Simulation summary

crystal & case & method & remark & result \\
\hline
non-crystalline SrTiO$_3$ & reaction Ti-O + H2 → Ti-H + H-O of one molecule with one Ti-O bond, at one 1.74 Å bond picked as typical, with the attacked Ti bonded to 5 O, and the leaving O to 1 Ti and 3 Sr at angles of 111°, 127° and 142° to the bond & PBE0-D3(BJ) on r2SCAN+rVV10 geometries & not checked against measurements; a learned potential made the glass; other bonds change too; the search is unsure in glasses with a metal & energy of the molecule beside the bond before it reacts (relative to the free gas and the empty glass) 0.46 eV \\
transfer of one hydrogen atom from N$_2$H$_4$* to the surface, leaving NH$_2$NH*, on Rh(111) initially covered with 1.9 Cp rings/nm² & 1.57 nm² cell & r2SCAN+rVV10//rev-vdW-DF2 & the same calculation in rev-vdW-DF2 missed its lab check on clean surfaces' barriers; any barrier to entering the layer is left out; the slab's lower magnetic state isn't used & energy of the transition state relative to the gas-phase reactant -0.55 eV \\